DFT results

* RbBF₄ (Cmcm, no. 63), neutral V_F defect (site 2 of 2), 36-site supercell: DFT-PBEsol cell spin magnetic moment 1 μB, largest on-site spin moment 0.127 μB
* ordered YSc₀.₅In₀.₅N₂ (R3m, no. 160), neutral V_Sc defect, -3.6% biaxial strain in the (0001) plane, 32-atom supercell: DFT-PBEsol (remark: doubtful: the moment doesn't fit the electron count, so bands are partly filled on this k-mesh) cell spin magnetic moment 2.12 μB, largest on-site spin moment 0.384 μB
* LiAgCl2 (R3m), Te substituting for Cl (next to 1 Ag and 3 Li), 1 in 14: DFT (LDA) cell spin magnetic moment 1 μB, largest on-site spin moment 0.279 μB
* zinc-blende SiC, In_Si defect, substituted fraction x = 1/16: DFT-PBEsol (remark: doubtful) cell spin magnetic moment 0.255 μB, largest on-site spin moment 0.012 μB